At the CHGNet 0.3.0 (machine-learned potential) level, Sn2SSe (Pmm2) shows a cell volume per atom of 26.6 Å³/atom.

According to PBE+D3(BJ), HfSnP2I2 (Pm) (-1% biaxial strain in the (100) plane) has a cell volume per atom of 27.3 Å³/atom.

At the PBEsol+D3(BJ) level, rock-salt LuBi (Fm-3m) (+0.8% uniaxial strain along [111]) shows a cell volume per atom of 27.6 Å³/atom.

At the SevenNet-0 (machine-learned potential) level, CuPt-ordered In₀.₅Ga₀.₅Sb (#160) ([0001] axis strained uniaxially by -2.4%) shows a cell volume per atom of 33.0 Å³/atom.